Computed values

Task: estimate the SCAN+rVV10 result for SnPbSi2 (space group R3m) (remark: doubtful: it includes the strain energy of another functional's geometry).
Answer: mixing enthalpy with respect to R3m SnSi3 and R3m SnPb3 158.0 meV atom⁻¹

Task: estimate the PBEsol result for Mg2Cd2SSe3 (space group P3m1).
Answer: enthalpy of formation -0.92 eV atom⁻¹

Task: estimate the rVV10 result for HfTi2Te6 (space group P-31m) (under biaxial strain of -2% in the (0001) plane).
Answer: atomic volume 28.5 Å³/atom

Q: What does r²SCAN give for Ru2Cu (space group P6_3/mmc)?
A: The out-of-plane (c-axis) ρλ product is 8.154 10⁻¹⁶ Ω m².

Task: estimate the AM05 result for Ti2AgAl3 (space group Cmmm) (under biaxial strain of -0.75% in the (010) plane).
Answer: electronic density of states near the Fermi level (within about 0.2 eV) 0.498 states/eV per atom

Q: What does HSE06 give for Y2NaAgS4 (space group Pm)?
A: The calculated energy band gap is 3.19 eV.

Task: estimate the PBEsol result for Li2Ga2SeTe3 (space group C2) (remark: doubtful).
Answer: effective mass of electrons 0.23 mₑ

Q: What does r²SCAN give for CsCl2 (space group I4/mmm) (remark: without LO-TO splitting)?
A: The highest Γ-point phonon frequency is 340 cm-1.